First-principles data

WSi2 [I4/mmm, #139], C11b structure, uniaxial tension along [111], all other stress components relaxed
functional: r2SCAN
elastic modulus E in the small-strain limit: 532 GPa